Computed values

At the DFT (PBEsol) level, ScCoBC (Pmm2) (3 + 3 superlattice) shows an E_form of -0.35 eV/atom.
According to hybrid DFT (HSE06), KNaCu2TeSe (P3m1, trigonal) (1 + 1 superlattice) has an E_form of -0.75 eV/atom.
At the DFT-LDA level, NiAl2 (Fm-3m, cubic) shows an E_form of -0.47 eV/atom.
At the hybrid DFT (HSE06) level, post-perovskite CaIrO3 shows an E_form of -1.72 eV/atom.
According to r2SCAN+rVV10, SnGeS2 (Pmc21) (1 + 1 superlattice) has an E_form of -0.44 eV/atom.
At the PET-OMat-S (machine-learned potential) level, CsNaZn2AsP (P4mm, tetragonal) (1 + 1 superlattice) shows an E_form of -0.40 eV/atom.
At the DFT (PBEsol) level, MnRuAs2P2 (P2/m, monoclinic) (1 + 1 superlattice) shows an E_form of -0.44 eV/atom.
According to DFT (PBEsol), ZnSnGePAs (P1) has an E_form of -0.04 eV/atom.
At the DFT-LDA level, CaHgGe (P6_3/mmc, hexagonal) (remark: doubtful: it includes the strain energy of another functional's geometry) shows an E_form of -0.67 eV/atom.
At the DFT (PBEsol) level, BaHgGe (P6_3/mmc, hexagonal) shows an E_form of -0.57 eV/atom.
According to RPA@r2SCAN, NbMoAs2 (Imm2) (1 + 1 superlattice) has an E_form of -0.52 eV/atom.
At the OFR2 level, NbFeNi2 (P4/mmm, tetragonal) (remark: doubtful: it includes the strain energy of another functional's geometry) shows an E_form of -0.17 eV/atom.
According to DFT (r2SCAN), Zr2Mn2Co2SnPb (Pmn2_1, orthorhombic) (2 + 2 superlattice) (remark: doubtful: the cells may be in different spin or electronic states, so their differences needn't come from the stated change) has an E_form of -0.09 eV/atom.
According to SevenNet-0 (machine-learned potential), Pd4NiCu3 (P4/mmm) (remark: doubtful: it relaxed to a cell whose proportions differ from the given one's by over 8%) has an E_form of -0.08 eV/atom.
According to rMS-RPBEl, Pd3Cu2 (R-3m) (remark: doubtful: it includes the strain energy of another functional's geometry) has an E_form of -0.03 eV/atom.
At the DFT (r2SCAN) level, Co2PtNi3 (Amm2, orthorhombic) (remark: doubtful: it includes the strain energy of another functional's geometry) shows an E_form of -0.02 eV/atom.